{"compound": "ZrMo2O8", "space_group": "P-31c", "method": "r2SCAN+rVV10", "calculated bandgap in the monolayer limit [eV]": 3.93}
{"compound": "RhTeAt", "space_group": "C2/m", "method": "HSE06", "calculated bandgap in the monolayer limit [eV]": 1.25}
{"compound": "NiTeO4", "space_group": "P2/m", "method": "HSE06", "calculated bandgap in the monolayer limit [eV]": 3.13}
{"compound": "ThSe2Br2", "space_group": "C2/m", "method": "HSE06", "calculated bandgap in the monolayer limit [eV]": 2.95}
{"compound": "CdBr2", "space_group": "R-3m", "method": "r2SCAN+rVV10", "calculated bandgap in the monolayer limit [eV]": 3.98}
{"compound": "MgSrAsI", "space_group": "R-3m", "method": "HSE06", "calculated bandgap in the monolayer limit [eV]": 2.45}
{"compound": "C5H3ClCuN2O2", "space_group": "Pc", "method": "HSE06", "calculated bandgap in the monolayer limit [eV]": 3.40}
{"compound": "MnTiTe4", "space_group": "P2/m", "method": "r2SCAN+rVV10", "calculated bandgap in the monolayer limit [eV]": 0.00}
{"compound": "Pt3MnO8", "space_group": "R-3m", "method": "HSE06", "calculated bandgap in the monolayer limit [eV]": 2.97}
{"compound": "SnTe2Se6", "space_group": "C2/m", "method": "HSE06", "calculated bandgap in the monolayer limit [eV]": 0.98}
{"compound": "BaH4P2O4", "space_group": "Ccce", "method": "HSE06", "calculated bandgap in the monolayer limit [eV]": 6.47}
{"compound": "C12H10Mn2N4O10", "space_group": "P21/c", "method": "HSE06", "calculated bandgap in the monolayer limit [eV]": 3.22}
{"compound": "MnMg3Cl8", "space_group": "R-3m", "method": "HSE06", "calculated bandgap in the monolayer limit [eV]": 5.54}
{"compound": "IrMgCl6", "space_group": "C2", "method": "HSE06", "calculated bandgap in the monolayer limit [eV]": 1.30}
{"compound": "ZnV2O2F8", "space_group": "P-1", "method": "HSE06", "calculated bandgap in the monolayer limit [eV]": 5.40}
{"compound": "VHfCl6", "space_group": "P-31c", "method": "HSE06", "calculated bandgap in the monolayer limit [eV]": 3.28}
{"compound": "Ga2MgBr4", "space_group": "C2/m", "method": "HSE06", "calculated bandgap in the monolayer limit [eV]": 3.29}
{"compound": "Cu2MoTe4", "space_group": "I-42m", "method": "HSE06", "calculated bandgap in the monolayer limit [eV]": 0.89}
{"compound": "PdPoCl2", "space_group": "P21/m", "method": "HSE06", "calculated bandgap in the monolayer limit [eV]": 2.00}
{"compound": "Cd2BrCl3", "space_group": "Pm", "method": "r2SCAN+rVV10", "calculated bandgap in the monolayer limit [eV]": 4.18}
{"compound": "GaPoCl", "space_group": "Pnnm", "method": "HSE06", "calculated bandgap in the monolayer limit [eV]": 2.56}
{"compound": "AuLiBr4", "space_group": "P21/c", "method": "HSE06", "calculated bandgap in the monolayer limit [eV]": 2.26}
{"compound": "BiMn2Cl8", "space_group": "P-1", "method": "r2SCAN+U+rVV10", "calculated bandgap in the monolayer limit [eV]": 0.19, "calculated E_g,dir (monolayer) [eV]": 0.21, "calculated SOC-included band gap E_g of the monolayer [eV]": 0.19}
{"compound": "In3BF6", "space_group": "Cmcm", "method": "HSE06", "calculated bandgap in the monolayer limit [eV]": 2.56}